Relaxed structures from a DFT study of S on Ge's site at the 30° Shockley partial in Ge (Fd-3m)

They can include metastable forms and reference structures, such as a clean host or a free molecule. Learned potentials proposed many of the starting structures, and made any amorphous part.

The defect in the perfect supercell (Ge575S, charge +2), relaxed in r2SCAN:
576
Lattice="20.8635 -19.6703 0 20.8635 19.6703 0 0 0 16.0607" pbc="T T T"
Ge 20.865 -17.209 0
Ge 23.184 -16.391 0
Ge 16.227 -13.931 -0.001
Ge 23.18 -13.933 -0.001
Ge 18.546 -13.113 0
Ge 25.5 -13.115 0
Ge 11.591 -10.654 0
Ge 18.544 -10.655 0
Ge 25.493 -10.658 -0.001
Ge 13.909 -9.835 0
Ge 20.862 -9.835 0
Ge 27.814 -9.84 0.005
Ge 13.909 -7.376 0
Ge 20.861 -7.376 0
Ge 9.274 -6.557 0
Ge 16.227 -6.557 0
Ge 23.18 -6.555 0
Ge 30.143 -6.533 0.032
Ge 9.273 -4.099 0
Ge 16.226 -4.099 0
Ge 23.176 -4.097 0
Ge 30.113 -4.082 0.003
Ge 37.109 -4.08 0.017
Ge 4.641 -3.278 0
Ge 11.591 -3.281 0
Ge 18.543 -3.278 0
Ge 25.492 -3.274 0.002
Ge 32.434 -3.293 0.032
Ge 4.638 -0.82 0
Ge 11.591 -0.823 0
Ge 18.544 -0.819 0
Ge 25.495 -0.816 0
Ge 39.414 -0.812 0.002
Ge 0.007 0.004 0
Ge 6.956 -0.002 0
Ge 13.908 -0.004 0
Ge 20.861 0 0
Ge 27.811 0.005 0.002
Ge 34.776 0.005 0.005
Ge 6.953 2.456 0
Ge 13.909 2.454 0.001
Ge 20.864 2.458 0
Ge 27.816 2.463 0
Ge 34.773 2.466 -0.001
Ge 9.271 3.272 0
Ge 16.226 3.273 0.001
Ge 23.181 3.279 0
Ge 30.134 3.279 0
Ge 37.093 3.28 0
Ge 9.268 5.73 0.002
Ge 16.232 5.732 0.002
Ge 23.184 5.736 0
Ge 30.137 5.738 0
Ge 11.588 6.535 0.001
Ge 18.549 6.551 0
Ge 25.501 6.557 0
Ge 32.455 6.558 0
Ge 11.58 8.993 0.017
Ge 18.556 9.008 0.002
Ge 25.502 9.015 0
Ge 20.871 9.834 0
Ge 27.82 9.834 0
Ge 20.871 12.291 0.002
Ge 27.819 12.292 0
Ge 23.188 13.115 0.001
Ge 23.187 15.573 0.001
Ge 18.566 16.402 0.001
Ge 13.945 12.269 0.06
Ge 19.707 -16.389 2.008
Ge 19.705 -13.931 2.007
Ge 26.655 -13.937 2.008
Ge 15.069 -13.113 2.007
Ge 22.023 -13.113 2.007
Ge 15.068 -10.654 2.007
Ge 22.021 -10.655 2.007
Ge 28.968 -10.663 2.012
Ge 10.433 -9.835 2.008
Ge 17.386 -9.835 2.007
Ge 24.339 -9.835 2.008
Ge 10.432 -7.377 2.008
Ge 17.386 -7.377 2.007
Ge 24.345 -7.378 2.002
Ge 31.282 -7.391 2.027
Ge 12.75 -6.557 2.008
Ge 19.703 -6.555 2.008
Ge 26.666 -6.553 2.007
Ge 33.58 -6.533 2.022
Ge 5.798 -4.099 2.008
Ge 12.75 -4.099 2.008
Ge 19.701 -4.097 2.008
Ge 26.651 -4.096 2.007
Ge 33.623 -4.081 2.028
Ge 8.115 -3.28 2.007
Ge 15.067 -3.28 2.008
Ge 22.019 -3.276 2.008
Ge 28.964 -3.269 2.02
Ge 35.94 -3.265 2.018
Ge 1.161 -0.818 2.008
Ge 8.114 -0.821 2.008
Ge 15.068 -0.822 2.008
Ge 22.02 -0.819 2.008
Ge 28.972 -0.813 2.008
Ge 35.937 -0.809 2.012
Ge 3.48 0 2.007
Ge 10.432 -0.003 2.007
Ge 17.384 -0.001 2.008
Ge 24.337 0.003 2.008
Ge 31.294 -0.009 2.006
Ge 38.256 0.007 2.01
Ge 3.477 2.458 2.008
Ge 10.431 2.455 2.008
Ge 17.387 2.458 2.008
Ge 24.34 2.46 2.008
Ge 31.299 2.455 2.002
Ge 38.252 2.464 2.008
Ge 5.795 3.275 2.008
Ge 12.749 3.271 2.007
Ge 19.704 3.276 2.008
Ge 26.657 3.28 2.008
Ge 33.614 3.28 2.008
Ge 12.749 5.73 2.011
Ge 19.708 5.734 2.009
Ge 26.66 5.738 2.008
Ge 33.614 5.74 2.007
Ge 8.11 6.549 2.01
Ge 15.062 6.559 1.999
Ge 22.025 6.556 2.008
Ge 28.977 6.556 2.008
Ge 15.072 9.028 2.012
Ge 22.027 9.013 2.009
Ge 28.979 9.015 2.008
Ge 10.423 9.824 2.018
Ge 17.392 9.831 2.005
Ge 24.344 9.835 2.008
Ge 17.376 12.286 2.013
Ge 24.343 12.293 2.008
Ge 19.701 13.119 1.999
Ge 26.661 13.113 2.008
Ge 19.711 15.575 2.011
Ge 22.03 16.395 2.008
Ge 20.865 -17.209 4.015
Ge 23.183 -16.392 4.015
Ge 16.229 -13.93 4.015
Ge 23.18 -13.934 4.015
Ge 18.547 -13.111 4.015
Ge 25.497 -13.116 4.016
Ge 11.592 -10.654 4.015
Ge 18.545 -10.654 4.015
Ge 25.495 -10.658 4.016
Ge 13.91 -9.835 4.015
Ge 20.863 -9.834 4.015
Ge 27.812 -9.838 4.018
Ge 13.91 -7.377 4.015
Ge 20.866 -7.376 4.012
Ge 27.811 -7.381 4.018
Ge 9.272 -6.557 4.016
Ge 16.229 -6.557 4.016
Ge 23.185 -6.555 4.012
Ge 30.124 -6.551 4.027
Ge 9.273 -4.099 4.015
Ge 16.226 -4.099 4.015
Ge 23.178 -4.097 4.014
Ge 30.131 -4.094 4.019
Ge 37.099 -4.093 4.021
Ge 4.639 -3.279 4.015
Ge 11.591 -3.28 4.015
Ge 18.543 -3.277 4.016
Ge 25.494 -3.275 4.016
Ge 32.445 -3.268 4.027
Ge 4.637 -0.821 4.015
Ge 11.59 -0.822 4.015
Ge 18.544 -0.818 4.016
Ge 25.497 -0.818 4.014
Ge 32.457 -0.812 4.018
Ge 39.413 -0.815 4.017
Ge 0.004 0.003 4.016
Ge 6.955 -0.002 4.015
Ge 13.908 -0.003 4.015
Ge 20.861 0.001 4.016
Ge 27.814 0.004 4.016
Ge 34.774 0.008 4.018
Ge 6.953 2.456 4.015
Ge 13.908 2.455 4.015
Ge 20.863 2.459 4.016
Ge 27.817 2.462 4.015
Ge 34.775 2.465 4.016
Ge 9.271 3.273 4.015
Ge 16.223 3.281 4.011
Ge 23.181 3.279 4.016
Ge 30.137 3.274 4.013
Ge 37.093 3.283 4.016
Ge 9.269 5.731 4.016
Ge 16.226 5.744 4.012
Ge 23.183 5.737 4.016
Ge 30.139 5.735 4.013
Ge 11.587 6.548 4.016
Ge 18.546 6.555 4.014
Ge 25.5 6.557 4.016
Ge 32.455 6.557 4.015
Ge 11.589 9.006 4.021
Ge 18.549 9.012 4.017
Ge 25.501 9.015 4.016
Ge 13.903 9.831 4.019
Ge 20.866 9.835 4.014
Ge 27.82 9.833 4.016
Ge 13.922 12.285 4.015
Ge 20.857 12.292 4.012
Ge 27.818 12.292 4.017
Ge 16.23 13.121 4.019
Ge 23.178 13.115 4.011
Ge 23.184 15.573 4.016
Ge 18.552 16.398 4.017
Ge 19.707 -16.389 6.023
Ge 19.704 -13.931 6.023
Ge 26.655 -13.937 6.023
Ge 15.07 -13.111 6.023
Ge 22.022 -13.113 6.023
Ge 15.069 -10.653 6.023
Ge 22.02 -10.655 6.023
Ge 28.972 -10.662 6.023
Ge 10.433 -9.836 6.023
Ge 17.387 -9.834 6.023
Ge 24.338 -9.836 6.023
Ge 10.432 -7.377 6.023
Ge 17.39 -7.376 6.023
Ge 24.337 -7.378 6.022
Ge 31.293 -7.383 6.022
Ge 12.751 -6.557 6.023
Ge 19.709 -6.556 6.022
Ge 26.652 -6.554 6.023
Ge 33.604 -6.55 6.022
Ge 5.796 -4.099 6.023
Ge 12.75 -4.099 6.023
Ge 19.703 -4.097 6.023
Ge 26.653 -4.097 6.022
Ge 33.618 -4.094 6.022
Ge 8.114 -3.28 6.023
Ge 15.068 -3.279 6.023
Ge 22.02 -3.277 6.022
Ge 28.968 -3.272 6.022
Ge 35.934 -3.27 6.022
Ge 1.162 -0.818 6.023
Ge 8.113 -0.822 6.023
Ge 15.067 -0.821 6.022
Ge 22.021 -0.819 6.022
Ge 28.975 -0.815 6.022
Ge 35.937 -0.813 6.023
Ge 3.479 0 6.023
Ge 10.431 -0.004 6.022
Ge 17.382 0.005 6.023
Ge 24.338 0.001 6.022
Ge 31.291 0.006 6.023
Ge 38.254 0.006 6.023
Ge 3.477 2.458 6.023
Ge 10.43 2.454 6.022
Ge 17.383 2.466 6.022
Ge 24.341 2.459 6.022
Ge 31.297 2.463 6.023
Ge 38.252 2.464 6.023
Ge 5.795 3.276 6.023
Ge 12.748 3.273 6.022
Ge 19.703 3.279 6.023
Ge 26.658 3.28 6.023
Ge 33.614 3.282 6.023
Ge 12.749 5.731 6.022
Ge 19.705 5.737 6.022
Ge 26.66 5.737 6.023
Ge 33.615 5.74 6.023
Ge 8.11 6.551 6.022
Ge 15.065 6.554 6.023
Ge 22.022 6.557 6.023
Ge 28.98 6.552 6.023
Ge 15.074 9.011 6.022
Ge 22.023 9.015 6.023
Ge 28.98 9.011 6.023
Ge 10.425 9.831 6.022
Ge 17.388 9.834 6.023
Ge 24.341 9.835 6.023
Ge 17.392 12.29 6.022
Ge 24.333 12.293 6.023
Ge 19.707 13.117 6.023
Ge 26.655 13.113 6.022
Ge 19.71 15.574 6.022
Ge 22.027 16.395 6.023
Ge 20.865 -17.209 8.03
Ge 23.183 -16.392 8.03
Ge 16.228 -13.93 8.03
Ge 23.18 -13.934 8.03
Ge 18.547 -13.112 8.03
Ge 25.498 -13.116 8.03
Ge 11.592 -10.654 8.03
Ge 18.545 -10.654 8.031
Ge 25.495 -10.658 8.029
Ge 13.91 -9.835 8.03
Ge 20.863 -9.834 8.03
Ge 27.812 -9.838 8.027
Ge 13.91 -7.377 8.03
Ge 20.866 -7.376 8.033
Ge 27.812 -7.381 8.027
Ge 9.272 -6.558 8.029
Ge 16.229 -6.557 8.03
Ge 23.185 -6.555 8.033
Ge 30.124 -6.551 8.018
Ge 9.273 -4.099 8.03
Ge 16.226 -4.098 8.03
Ge 23.178 -4.097 8.03
Ge 30.131 -4.094 8.026
Ge 37.099 -4.093 8.024
Ge 4.639 -3.279 8.03
Ge 11.591 -3.28 8.03
Ge 18.543 -3.277 8.029
Ge 25.494 -3.275 8.028
Ge 32.445 -3.269 8.018
Ge 4.637 -0.821 8.03
Ge 11.59 -0.822 8.03
Ge 18.544 -0.818 8.029
Ge 25.497 -0.818 8.031
Ge 32.457 -0.812 8.027
Ge 39.413 -0.815 8.029
Ge 0.004 0.003 8.03
Ge 6.955 -0.002 8.03
Ge 13.908 -0.003 8.03
Ge 20.861 0.001 8.029
Ge 27.814 0.004 8.029
Ge 34.774 0.007 8.027
Ge 6.953 2.456 8.03
Ge 13.908 2.455 8.03
Ge 20.863 2.459 8.029
Ge 27.817 2.462 8.031
Ge 34.775 2.465 8.03
Ge 9.271 3.273 8.03
Ge 16.223 3.281 8.034
Ge 23.181 3.279 8.029
Ge 30.137 3.275 8.033
Ge 37.093 3.283 8.03
Ge 9.269 5.731 8.028
Ge 16.226 5.744 8.033
Ge 23.183 5.737 8.029
Ge 30.139 5.735 8.033
Ge 11.587 6.548 8.028
Ge 18.546 6.555 8.031
Ge 25.5 6.557 8.03
Ge 32.455 6.557 8.03
Ge 11.589 9.006 8.024
Ge 18.55 9.012 8.028
Ge 25.501 9.015 8.03
Ge 13.903 9.83 8.027
Ge 20.866 9.835 8.032
Ge 27.82 9.833 8.029
Ge 13.922 12.285 8.028
Ge 20.857 12.292 8.033
Ge 27.817 12.292 8.028
Ge 16.23 13.121 8.027
Ge 23.178 13.115 8.034
Ge 23.184 15.573 8.03
Ge 18.552 16.398 8.028
Ge 19.707 -16.389 10.037
Ge 19.705 -13.931 10.038
Ge 26.655 -13.937 10.037
Ge 15.069 -13.113 10.038
Ge 22.023 -13.113 10.038
Ge 15.068 -10.654 10.038
Ge 22.02 -10.655 10.038
Ge 28.968 -10.663 10.033
Ge 10.432 -9.835 10.037
Ge 17.386 -9.835 10.038
Ge 24.339 -9.835 10.037
Ge 10.432 -7.377 10.037
Ge 17.386 -7.377 10.038
Ge 24.345 -7.378 10.043
Ge 31.283 -7.39 10.017
Ge 12.75 -6.557 10.037
Ge 19.703 -6.555 10.037
Ge 26.666 -6.553 10.039
Ge 33.58 -6.533 10.023
Ge 5.798 -4.099 10.037
Ge 12.75 -4.099 10.037
Ge 19.702 -4.097 10.037
Ge 26.651 -4.096 10.037
Ge 33.623 -4.082 10.017
Ge 8.115 -3.28 10.038
Ge 15.067 -3.28 10.037
Ge 22.019 -3.276 10.037
Ge 28.964 -3.269 10.025
Ge 35.939 -3.266 10.027
Ge 1.161 -0.818 10.037
Ge 8.114 -0.821 10.038
Ge 15.068 -0.822 10.037
Ge 22.02 -0.819 10.037
Ge 28.973 -0.813 10.037
Ge 35.937 -0.809 10.033
Ge 3.48 0 10.038
Ge 10.432 -0.003 10.038
Ge 17.384 -0.001 10.037
Ge 24.337 0.003 10.037
Ge 31.294 -0.008 10.038
Ge 38.256 0.006 10.036
Ge 3.477 2.458 10.038
Ge 10.431 2.455 10.037
Ge 17.387 2.458 10.037
Ge 24.34 2.46 10.037
Ge 31.299 2.455 10.043
Ge 38.252 2.464 10.037
Ge 5.795 3.275 10.037
Ge 12.749 3.271 10.037
Ge 19.704 3.276 10.037
Ge 26.657 3.28 10.037
Ge 33.614 3.28 10.037
Ge 12.749 5.729 10.034
Ge 19.708 5.734 10.037
Ge 26.659 5.738 10.037
Ge 33.614 5.739 10.038
Ge 8.11 6.549 10.035
Ge 15.062 6.559 10.046
Ge 22.025 6.555 10.037
Ge 28.977 6.556 10.037
Ge 15.073 9.028 10.032
Ge 22.027 9.013 10.037
Ge 28.979 9.015 10.037
Ge 10.422 9.824 10.027
Ge 17.392 9.831 10.04
Ge 24.344 9.835 10.038
Ge 17.376 12.286 10.033
Ge 24.343 12.292 10.037
Ge 19.701 13.119 10.046
Ge 26.661 13.113 10.037
Ge 19.711 15.575 10.034
Ge 22.029 16.394 10.038
Ge 20.865 -17.209 12.045
Ge 23.184 -16.391 12.046
Ge 16.227 -13.931 12.046
Ge 23.18 -13.933 12.046
Ge 18.546 -13.113 12.045
Ge 25.499 -13.115 12.045
Ge 11.591 -10.654 12.045
Ge 18.544 -10.655 12.046
Ge 25.493 -10.657 12.046
Ge 13.909 -9.835 12.045
Ge 20.862 -9.835 12.045
Ge 27.814 -9.84 12.04
Ge 13.909 -7.376 12.045
Ge 20.861 -7.377 12.045
Ge 9.274 -6.557 12.045
Ge 16.227 -6.557 12.045
Ge 23.18 -6.555 12.045
Ge 30.143 -6.533 12.013
Ge 9.273 -4.099 12.045
Ge 16.226 -4.099 12.045
Ge 23.176 -4.097 12.045
Ge 30.113 -4.082 12.041
Ge 37.108 -4.08 12.028
Ge 4.641 -3.278 12.045
Ge 11.591 -3.281 12.045
Ge 18.543 -3.278 12.045
Ge 25.492 -3.274 12.043
Ge 32.434 -3.293 12.012
Ge 4.638 -0.82 12.045
Ge 11.591 -0.823 12.045
Ge 18.544 -0.819 12.045
Ge 25.495 -0.816 12.045
Ge 39.414 -0.812 12.043
Ge 0.006 0.004 12.046
Ge 6.956 -0.002 12.046
Ge 13.908 -0.004 12.045
Ge 20.861 0 12.045
Ge 27.811 0.005 12.043
Ge 34.776 0.005 12.04
Ge 6.953 2.456 12.045
Ge 13.909 2.454 12.044
Ge 20.864 2.458 12.045
Ge 27.816 2.463 12.045
Ge 34.773 2.466 12.046
Ge 9.272 3.272 12.046
Ge 16.226 3.273 12.044
Ge 23.181 3.279 12.045
Ge 30.134 3.279 12.045
Ge 37.093 3.28 12.045
Ge 9.268 5.73 12.043
Ge 16.232 5.732 12.043
Ge 23.184 5.736 12.045
Ge 30.137 5.738 12.045
Ge 11.588 6.535 12.044
Ge 18.549 6.55 12.045
Ge 25.501 6.557 12.045
Ge 32.455 6.558 12.045
Ge 11.58 8.993 12.028
Ge 18.556 9.008 12.043
Ge 25.502 9.015 12.045
Ge 20.871 9.834 12.045
Ge 27.82 9.834 12.045
Ge 13.945 12.269 11.984
Ge 20.871 12.291 12.043
Ge 27.819 12.292 12.045
Ge 23.188 13.115 12.044
Ge 23.187 15.573 12.045
Ge 18.565 16.402 12.044
Ge 27.818 -7.385 12.058
Ge 32.462 -0.817 12.058
Ge 13.894 9.803 12.069
Ge 16.253 13.139 12.07
Ge 19.703 -16.396 14.053
Ge 19.701 -13.935 14.053
Ge 26.661 -13.927 14.053
Ge 15.069 -13.112 14.053
Ge 22.02 -13.116 14.053
Ge 15.068 -10.653 14.053
Ge 22.017 -10.657 14.053
Ge 28.969 -10.644 14.053
Ge 10.432 -9.835 14.053
Ge 17.386 -9.834 14.053
Ge 24.336 -9.837 14.053
Ge 10.432 -7.377 14.053
Ge 17.385 -7.376 14.053
Ge 24.334 -7.379 14.053
Ge 31.227 -7.402 14.052
Ge 12.75 -6.557 14.053
Ge 19.703 -6.555 14.053
Ge 26.652 -6.551 14.053
S 33.614 -6.557 14.051
Ge 5.798 -4.099 14.053
Ge 12.75 -4.099 14.053
Ge 19.701 -4.097 14.053
Ge 26.647 -4.094 14.053
Ge 33.614 -4.025 14.053
Ge 8.115 -3.28 14.053
Ge 15.067 -3.28 14.053
Ge 22.018 -3.277 14.053
Ge 28.961 -3.267 14.053
Ge 35.971 -3.292 14.053
Ge 1.164 -0.815 14.053
Ge 8.114 -0.822 14.053
Ge 15.068 -0.822 14.053
Ge 22.02 -0.819 14.053
Ge 28.969 -0.81 14.053
Ge 35.918 -0.815 14.053
Ge 3.483 0.003 14.053
Ge 10.432 -0.005 14.053
Ge 17.384 -0.001 14.053
Ge 24.336 0.003 14.053
Ge 31.288 0.004 14.052
Ge 38.252 -0.008 14.053
Ge 3.48 2.463 14.053
Ge 10.43 2.454 14.053
Ge 17.387 2.458 14.053
Ge 24.34 2.46 14.053
Ge 31.296 2.465 14.053
Ge 38.245 2.456 14.053
Ge 5.801 3.281 14.053
Ge 12.749 3.268 14.053
Ge 19.705 3.276 14.053
Ge 26.657 3.281 14.053
Ge 33.614 3.282 14.053
Ge 12.75 5.726 14.053
Ge 19.709 5.733 14.053
Ge 26.66 5.738 14.053
Ge 33.614 5.741 14.053
Ge 15.069 6.537 14.053
Ge 8.122 6.558 14.053
Ge 22.025 6.555 14.053
Ge 28.978 6.556 14.053
Ge 15.09 8.995 14.053
Ge 22.028 9.012 14.053
Ge 28.979 9.015 14.053
Ge 10.457 9.803 14.053
Ge 17.402 9.825 14.053
Ge 24.345 9.835 14.053
Ge 17.414 12.28 14.053
Ge 24.343 12.293 14.053
Ge 19.725 13.12 14.053
Ge 26.661 13.113 14.053
Ge 19.715 15.577 14.053
Ge 22.034 16.397 14.053
Ge 27.818 -7.385 16.047
Ge 32.463 -0.816 16.047
Ge 13.894 9.803 16.036
Ge 16.253 13.139 16.036
